According to DFT-PBEsol, AlCu [P4/mmm] (remark: doubtful: the cell and its end members may not have kept one structure) has an alloy formation energy referenced to the Fm-3m phases of aluminum and copper of -163.2 meV/atom.